Calculated properties

DFT-HSE06 predicts that tetragonal SrCrF₄ in I4/mcm has a phonon MFP at 50% of cumulative κL at 300 K from the HSE06 Boltzmann transport equation of 25.7 nm and a relative contribution of four-phonon processes to the scattering of heat-carrying modes at 300 K, from the Boltzmann transport equation with HSE06 of 12.4 %.
DFT-HSE06 gives NiWO4 in P2/c a phonon MFP at 50% of cumulative κL at 300 K from the HSE06 Boltzmann transport equation of 30.4 nm, a relative contribution of four-phonon processes to the scattering of heat-carrying modes at 300 K, from the Boltzmann transport equation with HSE06 of 3.8 % and an increase in lattice thermal conductivity on isotopic purification at 300 K (HSE06) of 0.8 %.
DFT-HSE06 predicts that γ-BiB₃O₆ has a phonon MFP at 50% of cumulative κL at 300 K from the HSE06 Boltzmann transport equation of 9.1 nm, an orientation-averaged phonon thermal conductivity at 300 K excluding phonon-isotope scattering (BTE with the HSE06 hybrid functional) of 4.08 W m⁻¹ K⁻¹ and a relative contribution of four-phonon processes to the scattering of heat-carrying modes at 300 K, from the Boltzmann transport equation with HSE06 of 6.7 %.
DFT-HSE06 predicts that monoclinic FePt₂SbO₈ in P2 has a phonon MFP at 50% of cumulative κL at 300 K from the HSE06 Boltzmann transport equation of 126.2 nm and a relative contribution of four-phonon processes to the scattering of heat-carrying modes at 300 K, from the Boltzmann transport equation with HSE06 of 2.2 %.
DFT-HSE06 gives orthorhombic LaTa₃O₉ in Pnma a phonon MFP at 50% of cumulative κL at 300 K from the HSE06 Boltzmann transport equation of 10.7 nm and a relative contribution of four-phonon processes to the scattering of heat-carrying modes at 300 K, from the Boltzmann transport equation with HSE06 of 7.0 %.